At the PET-MAD-S 1.6 (machine-learned potential) level, orthorhombic ordered PdSi₀.₅Ge₀.₅ (space group #26) shows a formation energy of -0.44 eV per atom.
At the PBE level, orthorhombic NaMnFeAs₂ (space group #67) (remark: doubtful: it includes the strain energy of another functional's geometry) shows a formation energy of -0.19 eV per atom.
At the r2SCAN+rVV10 level, monoclinic SnGeCSi₅ (space group #8) (remark: doubtful: it includes the strain energy of another functional's geometry) shows a formation energy of 0.29 eV per atom.
At the PET-OMat-S (machine-learned potential) level, rhombohedral Si₂CGe (space group #160) shows a formation energy of 0.36 eV per atom.
At the PBEsol level, monoclinic ordered Ga₀.₆Al₀.₄As (space group #8) shows a formation energy of -0.36 eV per atom.
According to r2SCAN, ZrNbN2 (space group P-6m2) (remark: doubtful: it includes the strain energy of another functional's geometry) has a formation energy of -1.57 eV per atom.
At the PBEsol level, zincblende aluminum arsenide shows a formation energy of -0.43 eV per atom. When AlAs (F-43m) is measured, the formation enthalpy is -27.8 kcal/mol (298 K).
At the PBE level, monoclinic TiV₃O₈ (space group #8) shows a formation energy of -2.52 eV per atom.
At the LDA level, hexagonal ordered MgS₀.₂₅Se₀.₇₅ (space group #187) (remark: doubtful: it includes the strain energy of another functional's geometry) shows a formation energy of -1.28 eV per atom.
According to PBEsol, orthorhombic TiW₂ (space group #69) has a formation energy of -0.03 eV per atom.
At the MACE-MPA-0 (machine-learned potential) level, monoclinic Zr₂GeSi₃N₈ (space group #6) shows a formation energy of -0.85 eV per atom.
At the PBEsol level, monoclinic HfSi₂N₄ (space group #6) shows a formation energy of -1.17 eV per atom.
According to PBE, orthorhombic TaW₂ (space group #69) (remark: doubtful: it includes the strain energy of another functional's geometry) has a formation energy of -0.06 eV per atom.
At the PBE level, tetragonal Pb₂ZrTiO₆ (PZT 50/50) (space group #107) shows a formation energy of -2.41 eV per atom.
At the PBE+D3(BJ) level, a sheet of WMo2S6 (space group Cm) (1 layer) shows a formation energy of -0.89 eV per atom.
According to MACE-MPA-0+D3(BJ) (machine-learned potential), a sheet of Hf3ZrSe8 (space group P-3m1) (1 layer) has a formation energy of -1.26 eV per atom.